PBEsol run on AgCuGa2O4 [P-6m2] finished: V/N = 11 Å3/atom
PET-OMAD-S (machine-learned potential) run on scandium tantalate [P4̄m2], under 4 GPa finished: V/N = 10 Å3/atom